First-principles data

crystal  case  functional  remark  transition level above valence band of orthorhombic HfO2 (+2/+1) [eV]
V_O near the interface of orthorhombic HfO2 with its (100) face on amorphous SiO2  0.3 Å into the orthorhombic HfO2 from interface 2, at a site bonded to 2 Hf + 1 Si  DFT-r2SCAN  one site in one model; a metastable level in HSE06; the defect moves or rebonds away from this site; a nearby site is lower; a lower state of another sort isn't counted; not converged with the cell's size; the same calculation in HSE06 missed its lab check  4.20